DFT results

Sr2La2CuMnO8 (#12) by r²SCAN+U → single-crystal elastic constant C44 76.1 GPa, single-crystal elastic constant C55 76.4 GPa, single-crystal elastic constant C66 72.3 GPa, single-crystal elastic constant C15 -5.0 GPa, single-crystal elastic constant C25 4.7 GPa, single-crystal elastic constant C35 -1.7 GPa
Ba2MgCu3Sn4 (#115) by r2SCAN → average Ba Bader charge 1.23 e, average Mg Bader charge 1.47 e, average Cu Bader charge -0.39 e, average Sn Bader charge -0.69 e
Tl2CrSnF6 (#59) by r²SCAN+U → thallium 6s occupation number per atom 1.9, DOS-weighted average of E − E_VBM over occupied Tl 6s states -5.31 eV, thallium 6p occupation number per atom 0.5, DOS-weighted average of E − E_VBM over occupied Tl 6p states -5.48 eV, chromium 3d occupation number per atom 4.3, DOS-weighted average of E − E_VBM over occupied Cr 3d states -1.70 eV
AmIrH6 (#166) by r2SCAN → americium site moment 5.71 μ_B
BaLa2FeN4 (#63) by r2SCAN → electronic density of states at the Fermi level N(EF) 0.082 per eV per atom
Ba3Pt2O7 (#9) by r2SCAN → N(EF) including spin-orbit coupling 0.24 per eV per atom
LiLaOS (#129) by r²SCAN shifted to the HSE06 gap → absorption threshold for vertical transitions at α = 1 μm⁻¹ 4.46 eV, theoretical absorption edge offset above Eg 0.29 eV, absorption threshold for vertical transitions at α = 10 μm⁻¹ 5.01 eV, direct absorption coefficient at 589 nm 0.00 per μm, ideal solar cell efficiency for a 0.5 μm thick absorber with direct absorption only 0.0 %
C24H12Cl4FeO10S8 (#12) by r²SCAN+rVV10 → magnetization M 0.07 μB/atom
YNiIrGe2 (I-4m2) by r2SCAN → principal component of the electric field gradient at the germanium site -5.35 ×10²¹ V/m², germanium electric field gradient (EFG) asymmetry parameter 0.84, magnitude of the Ge quadrupole coupling constant 25.3 MHz, highest-frequency Ge NQR line 3.97 MHz
Sc2BC2 (#139) by r2SCAN → interband contribution to ε2 at 3 eV 7.1, interband contribution to ε2 at 5 eV 6.5
LaRhSi (#14) by r2SCAN → perceptual lightness L* 77, color coordinate a* -1, b* 1, CIELAB chroma C* 1
C12H14CoN4O6 (#2) by r²SCAN+rVV10 → E(VB) − E(VB−1) in the spin channel of the valence-band maximum 0.10 eV, energy offset to the valence-band maximum of the other spin channel 0.17 eV
C20H13BrO5 (#2) by r²SCAN+rVV10 → mh* at 25° from [10−1] 4.4 m_e, mh* at 12° from [111] 9.0 m_e, mh* at 12° from [1−11] 17 m_e
Ti3Pt2Ga4 (#12) by r2SCAN → Js 0.029 T, P(EF) 17 %
Na3Mo(PO4)2 (#164) by r²SCAN+U → formation energy relative to the convex hull 24 meV atom⁻¹, mass per unit volume 3.51 g/cc
BaIrBi2 (#63) by r²SCAN+rVV10 → mean Bader basin volume V_Bader of Ba 28.4 Å³, mean Bader basin volume V_Bader of Ir 26.5 Å³, mean Bader basin volume V_Bader of Bi 32.0 Å³